DFT results

When pyrite-type platinum diantimonide is calculated with DFT-PBE, the mean density of states in a window of roughly ±0.4 eV centred on E_F is 0.205 states/eV per atom.
When Nb4Ni3P8 [P-4m2, no. 115] is calculated with DFT-PBEsol, the mean density of states in a window of roughly ±0.4 eV centred on E_F is 0.416 states/eV per atom.
When Ta3VC4 [P2_1/m, no. 11] (+2% isotropic strain within the (001) plane) is calculated with LAK, the mean density of states in a window of roughly ±0.4 eV centred on E_F is 0.369 states/eV per atom.
We ran PBE+D3(BJ) on Ta2WReS8 [Pmm2] (+2% biaxial strain in the (010) plane, other dimensions held) and found that its mean density of states in a window of roughly ±0.4 eV centred on E_F is 0.216 states/eV per atom, its energy relative to the unstrained structure is 11.54 meV per atom and its ⟨σ_∥⟩ (tension positive) is 5.169 GPa.
We ran DFT-PBEsol on La2CoIn8 [P4/mmm, no. 123] and found that its mean density of states in a window of roughly ±0.4 eV centred on E_F is 0.470 states/eV per atom.
We ran DFT-PBEsol on cubic strontium chromite (remark: doubtful) and found that its mean density of states in a window of roughly ±0.4 eV centred on E_F is 0.518 states/eV per atom.
We ran DFT-PBEsol on Y5Pd2Bi [I4/mcm, no. 140] (remark: doubtful: the average over energy may be far from the value at the Fermi level itself, and can even change the other way) and found that its mean density of states in a window of roughly ±0.4 eV centred on E_F is 1.000 states/eV per atom.
We ran r2SCAN+rVV10 on AlB5N4Sb2 [P3m1, no. 156] and found that its mean density of states in a window of roughly ±0.4 eV centred on E_F is 0.350 states/eV per atom.